According to r2SCAN, trigonal PtPdIr [P3m1, #156] (remark: metallic, and in good metals electrons carry most of the heat) has a ratio of bulk modulus to shear modulus of 2.68, a longitudinal wave velocity of 4.71 km/s, a S-wave velocity VS of 2.35 km/s, an average sound velocity of 2.64 km/s, a θ_Debye of 320 K and an amorphous limit of the lattice thermal conductivity of 0.87 W/mK.

At the r2SCAN level, tetragonal GaCo5V2B2 [P4/mbm, #127] shows a magnetisation μ0M of 0.49 T and a spin polarisation at the Fermi level of 80 %.